| formula | symmetry | case | method | remark | result |
|---|---|---|---|---|---|
| N vacancy near the interface of SiO2 on Si3N4 | - | 4.6 Å into the amorphous Si3N4 from interface 1, at a site bonded to 3 Si | hybrid DFT (HSE06) | one site in one model | M_tot (spin) for charge state +1 0.00 Bohr magnetons; minimum Si–Si distance across the vacancy (q = +1) 2.42 Å |
| Sc-doped wurtzite GaN with Sc on 20.8% of cation sites | - | stress-free, one quasi-random Ga38Sc10N48 cell | DFT-LDA | - | cell length a 3.222 Å; lattice constant c 5.157 Å |
| methylated amorphous SiO2 with 2.8 Si-CH3/nm² and 1.4 OH/nm² (model of SiOCH) | - | reaction O-[C4H12NSi]* + MoCl5 → O-MoCl4* + [C4H12NSi]Cl at a full inhibitor layer of bis(dimethylamino)dimethylsilane (bound by SiMe2(NMe2)2 + H* → SiC4H12N* + C2H7N; 0.7 per nm²), 1.45 nm² cell | HSE06-D3(BJ)//r2SCAN+rVV10 | not checked against measurements; one patch of a glass that a learned potential made; the slab may have a lower form | ΔETS (vs. separated reactants) 2.04 eV; energy change of reaction from isolated reactants to adsorbed products -0.80 eV; net reaction energy with reactants and products at infinite separation -0.05 eV |
| bare (0001) face of ruthenium | - | reaction [C4H9S]* + HfCp(NMe2)3 → NMe2* + [C4H9S]Hf(C5H5)(NMe2)2 (HfCp(NMe2)3 = (cyclopentadienyl)tris(dimethylamido)hafnium) at a full inhibitor layer of butanethiol (bound by BuSH → C4H9S* + ½ H2; 5.7 per nm²), less one molecule per cell,, 1.57 nm² cell | r2SCAN+rVV10 | not checked against measurements; from a constrained structure, not a true saddle | ΔETS (vs. separated reactants) 4.30 eV; activation energy from the adsorbed state 5.04 eV |
| a-In-Ga-Zn-O (In:Ga:Zn = 4:2:3) containing an H_i defect | - | 168-atom sample no. 2 | r2SCAN + transition-state theory | a learned potential made the glass; not checked against measurements | ratio of proton to deuteron diffusivity at 100 °C 1.7; ratio of proton to deuteron diffusivity at 200 °C 1.7; ratio of proton to deuteron diffusivity at 300 °C 1.7; ratio of proton to deuteron diffusivity at 400 °C 1.6 |
| amorphous InGaZnO4 of low density (4.75 g/cm³) | - | Ga atom (bonded to 4 O; 2.72 Å from the defect) at an O vacancy (charge 0; the missing O was bonded to 1 In, 1 Ga and 1 Zn; nearest metals In at 1.5 Å, Zn at 1.7 Å, Ga at 2.7 Å, Zn at 2.9 Å and Zn at 3.5 Å) | DFT (r2SCAN) | such values missed their lab check; a learned potential made the glass; includes a lasting rearrangement of the glass | ⁷¹Ga quadrupole coupling constant (C_Q) 26.4 MHz; quadrupolar asymmetry 0.54 |
| an isolated pair of neutral He and W atoms | - | lowest electronic state found, relative to the separate atoms | scalar-relativistic LDA | not checked against measurements | pair potential V(r) at r = 0.1 Å 9149.1 eV; pair potential V(r) at r = 0.125 Å 6257.3 eV; pair potential V(r) at r = 0.15 Å 4475.6 eV; pair potential V(r) at r = 0.2 Å 2482.6 eV; pair potential V(r) at r = 0.25 Å 1504.3 eV; pair potential V(r) at r = 0.3 Å 980.4 eV |
| a Zn vacancy with added H near the interface of amorphous HfO2 on amorphous InGaZn4O7 | - | 2.2 Å into the amorphous InGaZn4O7 from interface 1 | DFT (r2SCAN) | one site in one model; includes a wider rearrangement of the stack; the passivant doesn't stay bonded at the defect; its depth differs with its charge; not checked against measurements | binding energy of H relative to a free H atom (positive if bound), Fermi level at midgap of amorphous InGaZn4O7 4.14 eV; energy gain on capture of a free H atom (positive if bound), Fermi level at the a-InGaZn4O7 conduction band minimum 3.48 eV |
| dissociation of adsorbed AlCl into adsorbed Al and Cl on the Al-terminated Al3Ta(110) surface | - | - | rev-vdW-DF2 | this method puts whole depositions too far uphill | reaction energy with each species adsorbed separately -0.28 eV |
| wurtzite AlN with Ca on 33.3% of the cation sites and V on 16.7% of the cation sites | - | stress-free, one quasi-random Al24Ca16V8N48 cell, single domain | DFT-LDA | not checked against measurements | piezoelectric stress coefficient e33 0.93 C/m2; piezoelectric stress coefficient e31 -0.74 C/m2; piezoelectric stress coefficient e15 -0.49 C/m2; effective e31 of a clamped film -1.21 C/m2 |
| AlCl3 on Ir(111) | - | - | detailed balance with unit sticking on r2SCAN+rVV10//rev-vdW-DF2 | the same calculation in rev-vdW-DF2 missed its lab check on binding energies | log10(kd/s⁻¹) for desorption at 200 °C -8.7; log10(kd/s⁻¹) for desorption at 300 °C -4.3; log10(kd/s⁻¹) for desorption at 400 °C -1.3 |
| RuH(PF3)2 → Ru(PF3)2 + H (gas phase) | - | - | ωB97M-V//ωB97X-D3(BJ) | not checked against measurements; a ground state's spin is unsure | BDE at 0 K 2.79 eV |
| the gas-phase dissociative electron attachment e⁻ + FeOBr2 → FeBr2 + O⁻ | - | - | ωB97M-V//ωB97X-D3(BJ) | not checked against measurements; unsure, as CCSD(T) disagrees | thermochemical threshold at 0 K 0.40 eV |
| amorphous Si3N4 with 4.3 NH2 and 4.3 NH per nm² | - | reaction Hhfac → hfac* + H* (by O-H scission, opening one of the surface's Si-N bonds; Hhfac = hexafluoroacetylacetone (enol)), 1.16 nm² cell, gas at 10 Pa | transition-state theory on r2SCAN+rVV10 | this method missed its lab check on sticking probabilities; its edge-sharing tetrahedra may be unusually reactive; one patch of a glass that a learned potential made; the slab has a lower form; with estimated vibrations | log10 of the attempt frequency for reaction from the adsorbed state in s⁻¹ at 250 °C 12.8; base-10 logarithm of the unimolecular rate constant from the adsorbed state in s⁻¹ at 250 °C 10.9 |
| amorphous Ga-Zn oxide (Ga:Zn = 1:5) | - | Zn atom (bonded to 4 O; 3.88 Å from the defect) (the higher in coupling of 2 such) at an O vacancy holding one H (charge -1; as H on metal; the missing O was bonded to 4 Zn; nearest metals Zn at 1.8 Å, Zn at 1.8 Å, Zn at 2.2 Å, Zn at 2.7 Å and Zn at 3.3 Å) | DFT (r2SCAN) | such values missed their lab check; a learned potential made the glass; metals trap two of the electrons, and in HSE06 such forms are almost never as stable as charge +1 | ⁶⁷Zn NQCC (C_Q) 10.5 MHz; quadrupolar asymmetry 0.75 |
| tetragonal SrTiO3 | I4/mcm | Cu on Ti's site, charge -1, spin 1, about C1 symmetry, nucleus: O with 1 Ti at 1.88 Å, 1 Cu at 1.99 Å and 3 Sr at 2.65 to 2.73 Å, 1.99 Å from the atom with the most spin, mean of 3 alike | DD-PBE0 on HSE06 geometries | some of the distortion may be the host's own | isotropic ¹⁷O HFCC -28.3 MHz; ¹⁷O axial hyperfine parameter b with A∥ = a + 2b -10.5 MHz; quadrupolar coupling constant χ of oxygen-17 -3.53 MHz; spin density integrated over the atom's Voronoi cell 0.119 electrons |
| In-Ga-Zn oxide (amorphous, 4:1:1 metal atomic ratio) | - | O atom (bonded to 3 In and 1 Zn; 2.62 Å from the defect) at an O vacancy (charge 0; the missing O was bonded to 3 In and 1 Zn; nearest metals Zn at 1.9 Å, In at 2.0 Å, In at 2.1 Å, In at 2.3 Å and In at 3.7 Å) | LAK on r2SCAN geometries | such values missed their lab check; a learned potential made the glass; it may ionize in a larger cell | C_Q (e²qQ/h) of ¹⁷O 4.52 MHz |
| wurtzite ZnO | P63mc | Cr on Zn's site | DD-RSH-CAM | not converged with the cell's size; less sure for a partly filled d or f shell; the host's gap may be too wide; this method missed its lab check | trap level Et − Ev (+3/+2) 0.40 eV; trap depth Ec − Et (+3/+2) 3.54 eV |
| wurtzite AlN | P63mc | H_i, charge -1, no free-carrier scattering, 1e20 defects/cm³, averaged over directions | HSE06 (partly with r2SCAN force constants) + T-matrix and Boltzmann transport | the same calculation in r2SCAN missed its lab check on dopants that give free carriers; the defect's scattering is probably a little low | lattice contribution to thermal conductivity at 300 K including boundary scattering with Lb = 20 nm 33.1 W m⁻¹ K⁻¹; lattice contribution to thermal conductivity at 300 K including boundary scattering with Lb = 100 nm 82.2 W m⁻¹ K⁻¹; lattice contribution to thermal conductivity at 300 K including boundary scattering with Lb = 1000 nm 167 W m⁻¹ K⁻¹ |
| zinc-blende Si0.5Ge0.5 | F-43m | (V_Ge–F_i) defect complex, an ordered alloy, net spin 2 μB at charge -1 and 1 μB at charge -2 | hybrid DFT (HSE06) | the spin is unsure; such values missed their lab check | E(q = -1, Req of q = -2) − E(q = -1, Req of q = -1) 0.17 eV; SHR in charge state -1, from the geometry of charge state -2 13; accepting-mode phonon energy ħΩ for charge state -1, along the -1/-2 configuration coordinate 13 meV; E(q = -2, Req of q = -1) − E(q = -2, Req of q = -2) 0.15 eV; SHR in charge state -2, from the geometry of charge state -1 12; accepting-mode phonon energy ħΩ for charge state -2, along the -1/-2 configuration coordinate 13 meV |
| zinc-blende InP | - | As_In, charge +2 | DFT (r2SCAN) | - | average Bader charge of 4 P atoms 2.4 Å from the defect center -0.59 e; average Bader charge of 11 In atoms 4.2 Å from the defect center 0.82 e |
| interstitial H in a stack of monoclinic HfO2(010) between Mo(110) electrodes with 5.6 more O per nm² | - | 4.1 Å from the electrode's outer plane at interface 1, in the monoclinic HfO2, 9.4×10¹³ per cm² | hybrid DFT (HSE06) | one site in one model; the defect moves or rebonds away from this site; only its sign was checked against measurements | change in electron barrier height, ΔΦB,n (positive = higher EWF) 0.01 eV |
| interstitial Tl in amorphous InGaZnO4 | - | charge +1, Fermi level at mid-gap, mean over cells' lowest sites | DD-PBE0 on r2SCAN geometries | not checked against measurements; a learned potential made the glass; charge or spin leaves the guest in some cells; an electronic state is unsure | dissolution energy with respect to a free Tl atom -2.43 eV |
| amorphous Ga-Zn-O with Ga:Zn = 5:1 | - | O atom (neighbours Ga at 1.84 Å (which has 5 O), Ga at 1.85 Å (4 O), Ga at 1.94 Å (5 O), Ga at 2.30 Å (5 O)), defect-free, quenched sample 2 | r2SCAN ΔSCF | not checked against measurements; a learned potential made the glass | ΔBE(O 1s) relative to the O mean in the defect-free film -0.04 eV |